With SevenNet-0 (machine-learned potential), we obtain for La2C2N4BrCl (Pm) (1/1 SL) a Debye temperature derived from elastic moduli of 309.8 K.
With DFT-PBEsol, we obtain for Zr2Ti2Ag intermetallic (Cmmm) (1/1 SL) a formation energy from the elements of -0.01 eV/atom.
With DFT-HSE06, we obtain for Cr4CoRh intermetallic (F-43m) (1/1 SL) a calculated bandgap energy of 0.00 eV.
With PET-OMat-S (machine-learned potential), we obtain for ScNbCN (P-3m1) (4/4 SL) a formation energy from the elements of -1.07 eV/atom.
Calculations on Hf2Ti2Fe3Ir (P4mm) (2 + 2 superlattice) with DFT-PBEsol yield a V/N of 14.2 Å3/atom.
Calculations on EuLiTeF (P4/nmm) with SevenNet-0 (machine-learned potential) yield a V/N of 21.5 Å3/atom.
With DFT-r2SCAN, we obtain for W2IrPt intermetallic (P2/m) (4/4 SL) an average distance from Pt to its 12 nearest neighbors of 2.785 Å and an average distance from Ir to its 12 nearest neighbors of 2.770 Å.
Calculations on Mg2Pt2AlGa intermetallic (P-6m2) (1/1 SL) with DFT-HSE06 yield a calculated bandgap energy of 0.00 eV.
With vdW-DF-C09, we obtain for SiGeSe2S2 (P21) (2 + 2 superlattice) a hole effective mass m_h* harmonically averaged over directions of 0.663 m_0.
With DFT-PBEsol, we obtain for CrFeIr2 intermetallic (P2/m) (2/2 SL) (remark: doubtful) an electronic density of states near the Fermi level (within about 0.4 eV) of 1.004 states/eV per atom and a maximum local spin moment of 1.250 μB.
Calculations on magnesium hafnium carbide (MgHf2C) (R-3m) with OFR2 yield a calculated bandgap energy of 0.00 eV.
With DFT-HSE06, we obtain for rock-salt indium nitride (Fm-3m) a calculated bandgap energy of 0.96 eV. Measurements on InN (P63mc) find a band gap of 0.7 eV (approximate).